{"compound": "AlHF(ads) → AlF(ads) + H(ads) on the W(110) surface", "method": "harmonic transition-state theory on optB88-vdW//rev-vdW-DF2", "remark": "the same calculation in rev-vdW-DF2 missed its lab check on barriers", "log10 of the forward rate constant in s⁻¹ (200 °C)": 12.6, "log10 of the forward rate constant in s⁻¹ (300 °C)": 12.7, "log10 of the forward rate constant in s⁻¹ (400 °C)": 12.8, "log10 of the backward rate constant in s⁻¹ (300 °C, per site at unit coverages)": 11.6}
{"compound": "Ni₂Si", "space_group": "No. 62", "system": "silicon-site phosphorus (P_Si)", "method": "PBEsol + defect scattering theory", "remark": "not checked against measurements", "residual resistivity in the dilute limit (averaged over directions) [μΩ cm per at.%]": 3.84}
{"compound": "BH₂Cl(ads) → BHCl(ads) + H(ads) on the Mo(111) surface", "method": "harmonic transition-state theory on rev-vdW-DF2", "remark": "this method missed its lab check on barriers; the barrier may be far too high, as the path may not begin at the reactant's lowest pose; a reactant or product has no intact minimum; further bonds break past the saddle", "log10 of the forward rate constant in s⁻¹ (200 °C)": 9.7, "log10 of the forward rate constant in s⁻¹ (300 °C)": 10.3, "log10 of the forward rate constant in s⁻¹ (400 °C)": 10.8, "log10 of the reaction probability per collision from the gas (300 °C)": 0.0}
{"compound": "single NO molecule on a free-standing nanoporous h-BN monolayer (one N and its three nearest neighbours removed, 6 pore-edge atoms substituted by O)", "system": "at the saddle point for passage through the sheet", "method": "HSE06-D3(BJ) on r2SCAN+rVV10 geometries", "net spin moment [μB]": 1, "theoretical gap between the filled and empty levels at Γ (in a periodic sheet of 68 atoms) [eV]": 2.74}
{"compound": "amorphous oxide of In and Zn in the atomic ratio 1:3", "system": "Zn atom (neighbours O at 1.93, 1.95, 2.03 and 2.05 Å; nearest metal Zn at 2.55 Å; 1.83 Å from the defect) at an O vacancy (charge +2; the missing O was bonded to 2 In and 2 Zn; nearest metals Zn at 1.8 Å, Zn at 2.4 Å, In at 2.6 Å, Zn at 2.6 Å and In at 2.7 Å)", "method": "HSE06 ΔSCF on r2SCAN geometries", "remark": "not checked against measurements; a learned potential made the glass; without the cell's charged background, about 0.2 eV higher per unit of positive charge", "core-level Zn 2p binding-energy shift (relative to its element's mean in the defect-free film) [eV]": 0.40}
{"compound": "an O vacancy near the interface of amorphous Al2O3 on amorphous In3GaZn2O8", "system": "6.7 Å into the amorphous In3GaZn2O8 from interface 2, total charge +1, reaction: H in the O vacancy → the vacancy + H on a nearby anion", "method": "DFT-r2SCAN", "remark": "one path at one site in one model; not checked against measurements", "forward barrier [eV]": 0.60}
{"compound": "InGaZnO₄ quenched into the amorphous state at 3 K ps⁻¹", "system": "Zn atom (bonded to 4 O; 3.99 Å from the defect) at interstitial H (charge -1; as a hydroxyl; nearest metals Zn at 2.3 Å, Zn at 2.5 Å, In at 2.6 Å, In at 2.6 Å and Ga at 3.0 Å)", "method": "DFT-r2SCAN", "remark": "such values missed their lab check; a learned potential made the glass; it may ionize in a larger cell; metals trap two of the electrons, and in HSE06 such forms are almost never as stable as charge +1", "quadrupole coupling C_Q of ⁶⁷Zn [MHz]": -24.3, "field-gradient asymmetry η": 0.67}
{"compound": "clean Ru(10-10)", "system": "reaction BuSH → C4H9S* + H* (by C-H scission; BuSH = butanethiol), 0.92 nm² periodic slab model", "method": "RPBE//r2SCAN+rVV10", "remark": "not checked against measurements; its electronic state is in doubt; r2SCAN+rVV10's magnetism here may be an artefact", "reaction energy (from the separated reactants to the adsorbed products) [eV]": -0.52}
{"compound": "clean (001) surface of C54-type TiSi₂", "system": "reaction Ru(EtCp)(NC4H4) → C11H12NRu* + H* (by C-H scission; Ru(EtCp)(NC4H4) = (ethylcyclopentadienyl)(pyrrolyl)ruthenium), cell footprint 1.57 nm², gas pressure set to 10 Pa", "method": "transition-state theory on optB88-vdW//r2SCAN+rVV10", "remark": "r2SCAN+rVV10 missed its lab check on sticking probabilities; its electronic state is in doubt; other bonds change too; the slab has a lower form", "log10 of the reverse rate constant in s⁻¹ (250 °C)": 9.5}
{"compound": "S/Ir(111) with 15.7 S atoms nm⁻² adsorbed on the originally clean surface", "system": "reaction S(g) → S(surface), in-plane supercell area: 0.76 nm2", "method": "r2SCAN+rVV10", "remark": "this method missed its lab check; a rebuilt layer, which a real surface needn't reach", "mean reaction energy (from zero up to this coverage) [eV]": -4.01}
{"compound": "cyclo[C(CH2CH3)CH2CH2CH2CH2] adsorbed on Al/Ni-terminated NiAl(110)", "method": "optB88-vdW//rev-vdW-DF2", "remark": "the same calculation in rev-vdW-DF2 missed its lab check", "formation energy (against CH4(g) and H2(g)) [eV]": 5.16}
{"compound": "missing O atom near the interface of amorphous HfO₂ with amorphous In₃GaZn₂O₈", "system": "d = 0.1 Å from interface 1 into a-HfO₂, first shell 2 Hf / 1 Zn", "method": "DFT-HSE06", "remark": "one site in one model; shallow levels aren't counted; a lower structure may be missing", "stable charge across the gap of amorphous In3GaZn2O8 [e]": 2}
{"compound": "an isolated pair of neutral Cd and La atoms", "system": "lowest electronic state found, classical scattering by the repulsive part of the potential, Cd striking La at rest, by laboratory energy", "method": "scalar-relativistic r2SCAN", "remark": "not checked against measurements", "nuclear stopping cross section (at 181 eV) [eV Å²]": 500, "nuclear stopping cross section (at 543 eV) [eV Å²]": 959, "nuclear stopping cross section (at 1809 eV) [eV Å²]": 1840, "nuclear stopping cross section (at 5428 eV) [eV Å²]": 2980}
{"compound": "InP", "space_group": "No. 216", "system": "under uniaxial compression along [110], all other stress components relaxed", "method": "DFT-r2SCAN", "remark": "past the first instability in r2SCAN", "transverse strain (along [001], at 21% compressive strain) [%]": 6.7, "transverse strain (along [001], at 22% compressive strain) [%]": 5.1}
{"compound": "the gas-phase dissociation Mg(allyl)⁻ → Mg + allyl⁻", "method": "ωB97M-V//ωB97X-D3(BJ)", "remark": "not checked against measurements", "dissociation energy at 0 K [eV]": 1.00}
{"compound": "an isolated pair of neutral Ba and Bi atoms", "system": "lowest electronic state found, relative to the separate atoms", "method": "scalar-relativistic ωB97M-V", "remark": "not checked against measurements", "interaction energy (0.4 Å apart) [eV]": 9635.4, "interaction energy (0.45 Å apart) [eV]": 6798.6, "interaction energy (0.5 Å apart) [eV]": 4952.8, "interaction energy (0.6 Å apart) [eV]": 2746.9, "interaction energy (0.7 Å apart) [eV]": 1605.5, "interaction energy (0.8 Å apart) [eV]": 991.7}
{"compound": "surface dissociation step TiI3* + * → TiI2* + I* on N/Ti-terminated TiN(100)", "method": "harmonic transition-state theory on optB88-vdW//rev-vdW-DF2", "remark": "the same calculation in rev-vdW-DF2 missed its lab check on barriers; the saddle has no imaginary mode on a rigid slab", "log10 of the forward rate constant in s⁻¹ (200 °C)": 6.5, "log10 of the forward rate constant in s⁻¹ (300 °C)": 7.6, "log10 of the forward rate constant in s⁻¹ (400 °C)": 8.3, "log10 of the backward rate constant in s⁻¹ (300 °C, per site at unit coverages)": 10.9}
{"compound": "Ge(100)-(2×1) with two H per dimer, one on each dimer atom", "system": "reaction Ge-H* + SiH3Me → Ge-SiH2Me* + H2 (SiH3Me = methylsilane), cell footprint 1.28 nm², gas pressure set to 10 Pa", "method": "transition-state theory on optB88-vdW//r2SCAN+rVV10", "remark": "r2SCAN+rVV10 missed its lab check on sticking probabilities; other bonds change too", "log10 of the net rate per site in s⁻¹, ignoring competing reactions (150 °C)": -13.6, "log10 of the net rate per site in s⁻¹, ignoring competing reactions (250 °C)": -10.8, "log10 of the net rate per site in s⁻¹, ignoring competing reactions (350 °C)": -8.9, "log10 of the net rate per site in s⁻¹, ignoring competing reactions (450 °C)": -7.5}
{"compound": "W₅Si₃", "space_group": "No. 140", "system": "off-stoichiometric, +0.2 at.% W", "method": "r2SCAN + dilute-defect thermodynamics", "remark": "this method missed its lab check on diffusion in compounds", "effective activation energy at 300 °C of diffusion by the Si vacancy, formation plus migration (along c) [eV]": 1.68, "effective activation energy at 300 °C of diffusion by the W vacancy, formation plus migration (along c) [eV]": 3.69, "effective activation energy at 300 °C of diffusion by the Si interstitial, formation plus migration (along c) [eV]": 5.84}
{"compound": "isolated slab with 4 metal-atom layers built from bulk P42/nmc ZrO₂ in the (110) orientation", "system": "indexed with a = 3.6 Å, b = 3.6 Å, c = 5.2 Å, coverage of 2 H₂O per 26 Å² on each surface", "method": "LDA on r2SCAN+rVV10 geometries", "remark": "the same calculation in r2SCAN+rVV10 missed its lab check", "surface energy (mean of both faces, relative to the crystal and free H2O at 0 K) [J/m2]": -0.63}
{"compound": "a 2-atom Mo cluster on graphene", "system": "unreacted with the surface", "method": "rev-vdW-DF2", "remark": "the same calculation in r2SCAN+rVV10 missed its lab check", "energy of the heaped or upright form less the flat-lying form [eV]": -0.06}
{"compound": "NbNiP₂", "space_group": "No. 62", "system": "at the r2SCAN equilibrium geometry, lattice constants ordered b < a < c", "method": "LAK + Boltzmann transport with a constant mean free path", "remark": "the same calculation in r2SCAN missed its lab check", "apparent carrier density from the size of the mean Hall coefficient at 295 K [×10²² cm⁻³]": 2.02, "Hall mobility at 295 K per nm of mean free path [cm²/(V s)]": 1.19}
{"compound": "β1-Cu3Al", "space_group": "Fm-3m", "system": "r2SCAN structure", "method": "LAK", "remark": "the lattice has imaginary phonons at 295 K in one or more functionals", "mean Fermi velocity [×10⁵ m/s]": 12.4}
{"compound": "Si-N bond breaking by acid hydrolysis (H₃O⁺ in water, Si3N4 cluster model Si(NH₂)₂F-NHSiH₃)", "system": "6 additional explicit water molecules, 1 M etchant, associative pathway, not the lowest path found", "method": "r2SCAN-D4/SMD//B3LYP-D4", "remark": "this method missed its lab check; ωB97M-V's Si-N barriers are far below those from measured etch rates", "Gibbs energy barrier at 25 °C (largest rise from the reactants or any minimum reached first) [kJ/mol]": 26.3}
{"compound": "Si-O bond breaking by HCl(aq) in SiO₂ modeled as a Si(OH)₃-OSi(OH)₃ cluster", "system": "direct mechanism without adduct formation, not the lowest-energy route found, 3 extra explicit waters, 1 mol L⁻¹ pre-associated etchant", "method": "r2SCAN-D4/SMD//B3LYP-D4", "remark": "this method missed its lab check", "Gibbs energy barrier at 25 °C (largest rise from the reactants or any minimum reached first) [kJ/mol]": 92.2}
{"compound": "Ta_Mo–H_ad complex in free-standing monolayer 2H-MoTe₂", "method": "DFT-HSE06", "remark": "the same atoms are lower as another defect; not checked against measurements", "binding energy (positive if they attract) (between neutral defects) [eV]": 1.15}
{"compound": "Si", "space_group": "Fd-3m", "system": "ordered alloy with Sn on 1 of 32 Si sites, neutral Si31Sn cell of symmetry I-43m, in shear on (111) along [11-2], other stresses relaxed", "method": "HSE06 on r2SCAN geometries", "remark": "not checked against measurements; a rough estimate, from a coarse k-mesh; earlier instabilities weren't tested", "ideal shear strength (estimated at r2SCAN's peak strain) [GPa]": 9.08}
{"compound": "YAl₃N₄", "space_group": "No. 8", "system": "nitrogen-site hydrogen (H_N), ordered alloy, 2a site coordinated by 2 Al and 2 Y at an average distance of 1.99 Å", "method": "DFT-HSE06", "zero phonon line (hole capture at charge +1) [eV]": 1.99, "relaxation energy (hole capture at charge +1) [eV]": 0.93, "mean phonon energy (hole capture at charge +1) [meV]": 67, "lower bound on the Huang Rhys factor (hole capture at charge +1)": 13.9, "classical barrier to nonradiative capture (hole capture at charge +1) [eV]": 0.30, "emission peak if radiative (hole capture at charge +1) [eV]": 1.05}
{"compound": "the gas-phase dissociation AuMe2⁻ → AuMe + CH3⁻", "method": "ωB97M-V//ωB97X-D3(BJ)", "remark": "not checked against measurements", "dissociation energy at 0 K [eV]": 3.75}
{"compound": "C₆H₆ on Ni(111)", "method": "detailed balance with unit sticking on optB88-vdW//rev-vdW-DF2", "remark": "the same calculation in rev-vdW-DF2 missed its lab check on binding energies", "log10 of the desorption rate constant in s⁻¹ (200 °C)": -0.4, "log10 of the desorption rate constant in s⁻¹ (300 °C)": 2.6, "log10 of the desorption rate constant in s⁻¹ (400 °C)": 4.7}
{"compound": "Al-terminated D023 Al3Zr(101) with a flat, clean surface", "system": "cut with its top layer 0.49 Å above the next (Al) layer, termination variant 1, primitive surface cell", "method": "PBEsol + Boltzmann transport", "remark": "the same calculation in r2SCAN missed its lab check on pure metals", "diffuseness 1 - p of electron scattering (share of drift momentum lost, 0 if specular)": 0.516, "added resistivity times thickness per surface of a thick film (averaged over current directions) [μΩ cm nm]": 25.35, "added resistivity times thickness per surface of a thick film (current along [010]) [μΩ cm nm]": 5.83, "added resistivity times thickness per surface of a thick film (current along [10-1]) [μΩ cm nm]": 44.89, "diffuseness 1 - p of electron scattering (share of drift momentum lost, 0 if specular) (before relaxation)": 0.523, "added resistivity times thickness per surface of a thick film (if it were fully diffuse) [μΩ cm nm]": 49.10}
{"compound": "monoclinic (P21/c) ZrO2 with Pb on 9.38% of the cation sites and compensating vacancies on 4.69% of the O sites", "system": "stress-free, one quasi-random Zr29Pb3O61 cell", "method": "DFT-PBEsol", "remark": "not checked against measurements", "mean optical permittivity": 5.56}